* unsupported 6-cation-layer (001) slab cleaved from ferroelectric o-HfO2 (Pca21), polar axis c, 1×2 cell, with 2 × (OH⁻ added on the positive face and H⁺ added on the negative face), doped with 1 Al for Hf and 1 F for O per 52 Å² cell, dopants in the outermost cation layer at the polarization's positive face: r2SCAN+rVV10 (remark: this method missed its lab check) segregation energy relative to the film center (negative = favorable) -1.358 eV per Al
* SrPtGe3 (I4mm), relaxed using the r2SCAN functional: LAK + Boltzmann transport with a constant mean free path (remark: the same calculation in r2SCAN missed its lab check) Hall carrier density at 295 K from the absolute value of the average Hall coefficient 3.34 ×10²² cm⁻³, 295 K Hall mobility per nm of MFP 1.07 cm2/V·s
* O vacancy near the interface of SiO2 on Si(001) under 1.5% biaxial tension, at a depth of 2.7 Å in amorphous SiO2 from interface 1, 2-fold coordinated by Si: DFT-HSE06 (remark: one site in one model; one charge is only metastable; not converged with the cell's size; this method missed its lab check; includes rebonding) total mass-weighted displacement, +2/0 14.6 amu^½ Å
* a free-standing (101) film of 6 cation layers cut from rutile (P42/mnm) SnO2, with 1 × (O added as a peroxide) on each face per 27 Å² cell: one-shot HSE06 on r2SCAN+rVV10 orbitals and geometries (remark: not checked against measurements) surface energy γ (mean of both faces, relative to the crystal and free O2 at 0 K) 2.19 J/m2, energy relative to bulk rutile (P42/mnm) and isolated O2 at 0 K 619.6 meV per cation, ΔE per O added as peroxide (from bare film + O2, ΔE < 0 favourable) 0.934 eV, ionisation potential shift relative to the clean slab (measured from the bulk valence band maximum, averaged over the two faces) 0.86 eV
* the reaction SiHOC(CH3)(CHC(CH3)(O))* → SiOC(CH3)(CHC(CH3)(O))* + H* on Mo(111): harmonic transition-state theory on rev-vdW-DF2 (remark: this method missed its lab check on barriers; the barrier may be far too high, as the path may not begin at the reactant's lowest pose) base-10 logarithm of the forward reaction rate constant in s⁻¹ at 200 °C 10.2, base-10 logarithm of the forward reaction rate constant in s⁻¹ at 300 °C 10.8, base-10 logarithm of the forward reaction rate constant in s⁻¹ at 400 °C 11.2, log10 of the reverse rate constant in s⁻¹ at 300 °C, per site at unit coverages 8.0
* model native oxide of W: a-WO3, 4.1 OH nm⁻², reaction HfCp(NMe2)3 → Hf(C5H5)(NMe2)2* + NMe2* (HfCp(NMe2)3 = (cyclopentadienyl)tris(dimethylamido)hafnium), supercell area of 1.46 nm²: optB88-vdW//r2SCAN+rVV10 (remark: r2SCAN+rVV10 missed its lab check on barriers; one patch of a glass that a learned potential made) activation energy from the adsorbed state 0.17 eV, transition-state level, with the zero of energy at the separated reactants -1.67 eV
* single CO molecule on suspended graphene with a one-ring hexavacancy whose 6 edge carbons are substituted by oxygen: r2SCAN+rVV10 ΔZPE at the permeation transition state relative to the gas phase 0.039 eV
* polar o-HfO2 co-doped on the cation sublattice with Al (6.25%) and Nb (6.25%), single-domain (001) epitaxial film at -2% in-plane biaxial strain, single Hf28Al2Nb2O64 SQS, 1 ∥ long axis, 3 ∥ polarization defined relative to the fluorite phase: DFT (LDA) (remark: not checked against measurements) C11 468 GPa, C22 415 GPa, C33 425 GPa, C23 159 GPa, C13 146 GPa, C12 206 GPa